Calculated properties

Formula  Symmetry  System  Method  Remark  Result  observed
rutile hafnium oxide  -  (001)-oriented surface, 11.2 Å film  HSE06@PBE  -  theoretical band gap E$_{g}$ 5.07 eV  bulk HfO2 (phase not stated): band gap 5.9 eV
intermetallic Ni$_{3}$Au$_{3}$Sn$_{2}$  #166  -  DFT (r2SCAN)  -  lattice parameter along the a axis 4.316 angstrom; c lattice constant 24.15 angstrom  -
ordered Zr$_{0.5}$Ti$_{0.5}$Si$_{2}$  #22  -  MACE-MPA-0 (machine-learned potential)  -  atomic volume 15.3 Å3/atom  -
As3 Ga3 In1 Sb1  #8  (010)-oriented surface, 6.3 Å film  MACE-MPA-0 (machine-learned potential)  -  E$_{surf}$ 0.46 J/m2  -
NbW3Se3S5  Pm  -  r2SCAN+D3(BJ)  -  theoretical density 7.410 g/cm3; ⟨d$_{NN}$⟩ 2.453 angstrom; lattice parameter along the a axis 5.866 angstrom; cell parameter along the b axis 3.265 angstrom; c lattice constant 12.25 angstrom; conventional unit cell angle β 95.98 degrees  -
YScN2  P4/mmm  (110) surface, 9.5 Å film  WC  doubtful: it includes the strain energy of another functional's geometry  E$_{surf}$ 1.06 J/m2  -
Al1 As1 In2 Sb2  #156  (11$\bar{2}$0)-oriented surface, 4.5 Å film  PET-MAD-S 1.6+D3(BJ) (machine-learned potential)  -  E$_{surf}$ 0.56 J/m2  -
ordered Ge$_{2.5}$Si$_{0.5}$N$_{4}$  #82  $\mathrm{V_{N}}$[0] center (next to 2 Ge and 1 Si), 28-atom cell  r2SCAN+D3(BJ)-ATM  -  total spin moment m$_{s}$ of the cell 1 μ_B; largest atomic spin magnetic moment 0.099 μ_B  -
C6 Si5 Sn1  #156  $\mathrm{C_{i}}$[0] center, 48-atom cell  DFT-PBEsol  -  maximum displacement of a host atom from its unrelaxed position 0.518 angstrom  -
H6 Na2 O10 S1 Se1  #1  -  DFT (r2SCAN)  -  atomic volume 11.1 Å3/atom  -
stishovite (silica)  -  (100)-oriented surface, 10.6 Å film  HSE06@PBE  -  conduction band minimum below the vacuum level 3.46 eV  SiO2 (amorphous): electron affinity 0.9 eV (300 K, approximate)
CrPS$_{4}$ (chromium thiophosphate)  #12  nanosheet, 2 layers  DFT (LDA)  -  IP 5.74 eV  -
niobium tungsten zirconium silicide NbW$_{2}$ZrSi$_{4}$  #6  -  DFT (r2SCAN)  -  average distance d$_{avg}$ from Nb to the 7 nearest atoms 2.659 angstrom  -
SnSi3C4  P-43m  -  DFT (LDA)  -  harmonic mean of the directional hole effective masses 0.597 m_e; VRH shear modulus G 152.2 GPa; VRH Young's modulus 365.3 GPa; highest Γ-point phonon frequency of the simulation cell 796.4 cm⁻¹; alloy formation enthalpy from the F$\bar{4}$3m parent compounds SiC and SnC 86.26 meV atom⁻¹; VRH Poisson's ratio 0.200  -
Al4 Ga2 In1 O12 Y1  #146  -  DFT-PBE  -  atomic volume 10.4 Å3/atom  -
Li3Au  Fm-3m  neutral Li vacancy (next to 4 Au and 4 Li), 32-atom cell, Au-rich  DFT (LDA)  doubtful: it includes the strain energy of another functional's geometry  formation enthalpy 0.28 eV  -
Ta2Sn2Se3S5  -  sheet  SevenNet-0 (machine-learned potential)  -  mixing energy relative to isostructural TaSnS$_{4}$ and TaSnSe$_{4}$ sheets -8.826 meV atom⁻¹  -
magnesium zinc oxide Mg$_{2}$ZnO$_{3}$  #164  $\mathrm{Ga_{Zn}}$ center, 1 in 4  PET-OMat-S (machine-learned potential)  -  substitution energy E$_{sub}$ 1.41 eV  -
delafossite CuRhO2  R-3m  (10-10) surface, 4.5 Å film  DFT-PBE  -  ⟨d$_{NN}$⟩ 1.858 angstrom; film thickness measured between the outermost atomic centers 3.231 angstrom; minimum distance between any two atoms 1.770 angstrom  -
C2 Si1 Ta1  #156  $\mathrm{Si_{Ta}}$[0] center (site 2 of 2), 32-atom cell  DFT-PBE  -  average nearest-neighbor outward relaxation at the defect site -0.193 angstrom; maximum displacement of a host atom from its unrelaxed position 0.214 angstrom  -
L10 CuNi  -  -  DFT-PBE  doubtful  electronic DOS in a window of about ±0.2 eV centered on the Fermi energy 1.134 states/eV per atom  -
monoclinic copper(II) fluoride  #14  (001)-oriented surface, 7.0 Å film  DFT-PBE  -  WF 7.24 eV  -
YNbO4  P2/c  -  DFT (LDA)  -  electron effective mass m* 1.87 m_e  -
LaFeO$_{3}$ (lanthanum ferrite)  #167  -  DFT-PBE  -  electronic DOS in a window of about ±0.4 eV centered on the Fermi energy 0.494 states/eV per atom; spin polarization around the Fermi energy -58.40 %; largest atomic spin magnetic moment 2.795 μ_B  LaFeO3 (Pnma): ordered moment 4.6 μB (for Fe)